{"formula": "SiO2(101) (α-cristobalite, 4.9 surface Cl/nm²)", "case": "reaction Cl* + BuSH → SBu* + HCl (BuSH = butanethiol), 1.63 nm² surface unit cell, gas-phase pressure of 10 Pa", "xc": "transition-state theory on optB88-vdW//r2SCAN+rVV10", "remark": "r2SCAN+rVV10 missed its lab check on sticking probabilities", "activation energy of the reaction from the adsorbed state, from the local Arrhenius slope at 250 °C [eV]": 1.42, "log k (base 10, k in s⁻¹) for the surface reaction from the adsorbed state at 250 °C": -2.2, "log10 of the rate constant of the reverse reaction in s⁻¹ at 250 °C": 0.6, "log10 of the fraction of impinging molecules that react at 250 °C": -14.7}
{"formula": "W", "sg": "#229", "case": "substitutional Ca on the W site at the maximum of the generalized stacking fault energy (GSFE) curve for 1/2[1-11] slip on the (110) plane", "xc": "DFT (r2SCAN)", "remark": "not checked against measurements; the reference site may not be converged", "segregation energy at the site closest to the fault plane (negative = bound) [eV]": -0.881, "change in fault energy per 1% of sites, estimated for a dilute random solid solution [mJ/m²]": -35.3}
{"formula": "the gas-phase dissociative ionization e⁻ + Si(NMe2)(OMe)2 → Si(NMe2)(OMe) + OCH3⁺ (rearranged) + 2 e⁻", "xc": "r2SCAN-D4//ωB97X-D3(BJ)", "remark": "not checked against measurements", "thermodynamic threshold (T = 0 K) [eV]": 10.24}
{"formula": "Rh", "sg": "#225", "case": "freestanding (111) thin film (t = 0.66 nm), 3 atomic layers thick, top surface covered by an ordered fluorine overlayer at 8 atoms nm⁻²", "xc": "RPBE on rescaled r2SCAN geometries", "density of states at the Fermi energy per conductor atom [states/(eV atom)]": 1.56}
{"formula": "AlP", "sg": "#216", "case": "(111) ISF", "xc": "DFT (r2SCAN)", "expansion normal to the fault plane [angstrom]": 0.019, "electron potential energy discontinuity at the fault, positive if higher on the cation-face side [eV]": 0.066}
{"formula": "a-InGaZnO (In:Ga:Zn = 3:1:2)", "case": "O atom (bonded to 4 Zn; 3.54 Å from the defect) at an O vacancy (charge +2; the missing O was bonded to 2 In and 2 Zn; nearest metals Zn at 1.9 Å, In at 2.2 Å, In at 2.3 Å, Zn at 2.5 Å and In at 3.6 Å)", "xc": "HSE06 on r2SCAN geometries", "remark": "such values missed their lab check; a learned potential made the glass", "¹⁷O C_Q [MHz]": -3.25}
{"formula": "TaN", "sg": "#225", "case": "under uniaxial tension along [111], all other stress components relaxed", "xc": "DFT (r2SCAN)", "remark": "in r2SCAN the structure is unstable, or nearly so, even before it's strained", "Young's modulus E in the linear elastic regime [GPa]": 130}
{"formula": "gaseous Zr(OH)2", "case": "name: dihydroxozirconium", "xc": "binary-encounter-Bethe (BEB) theory on Hartree-Fock orbitals with an ωB97M-V threshold", "remark": "not checked against measurements; its ionization threshold is unsure; Hartree-Fock's electronic state may differ from DFT's; a ground state's spin is unsure", "total electron impact ionisation cross-section at 8 eV [Å²]": 0.545, "total electron impact ionisation cross-section at 10 eV [Å²]": 1.28, "total electron impact ionisation cross-section at 12 eV [Å²]": 1.89, "total electron impact ionisation cross-section at 15 eV [Å²]": 2.88, "total electron impact ionisation cross-section at 20 eV [Å²]": 4.56, "total electron impact ionisation cross-section at 30 eV [Å²]": 6.72}
{"formula": "single gas-phase pair of neutral Rh and Bi atoms", "case": "lowest-energy state found, classical scattering from the repulsive branch, as a function of c.m. collision energy", "xc": "scalar-relativistic MP2", "remark": "not checked against measurements; far from CCSD(T), as second order isn't enough", "momentum transfer cross-section σ_mt at a collision energy of 100 eV [Å²]": 5.73, "momentum transfer cross-section σ_mt at a collision energy of 300 eV [Å²]": 3.80}
{"formula": "pristine AlN (10-10) facet", "case": "surface Al atom (bonded to 3 N, and to O of the adsorbate; 0.1 Å above the adsorbate-free surface's top heavy atom; one of 2 alike) beside reacted acetylacetone (enol) (split into C5H7O2 (on Al and N) and H (on N)), at a coverage of 1.08/nm²", "xc": "HSE06 ΔSCF on r2SCAN+rVV10 geometries", "remark": "its lab check passed, but had no case like this; other products may be lower", "E_B(Al 2p3/2) − E_B(substrate Al 2p3/2) [eV]": 0.51}
{"formula": "scandium ad-atom on a single freestanding sheet of 2H-phase WSe2", "xc": "r2SCAN+rVV10", "most stable charge state for E_F at midgap [e]": 1}
{"formula": "unsupported 8-cation-layer (001) slab cleaved from ferroelectric o-HfO2 (Pca21)", "case": "P ∥ c, F⁻(ads) on the P+ face and substitutional F_O on the P− face, 1 of each per 26 Å² cell", "xc": "one-shot HSE06 on r2SCAN+rVV10 orbitals and geometries", "remark": "not checked against measurements; the k-mesh can miss a band edge", "bulk-referenced electron affinity (positive polarization face) [eV]": 1.33, "electron affinity χ of the negatively poled surface, referenced to the bulk conduction band minimum [eV]": 2.10}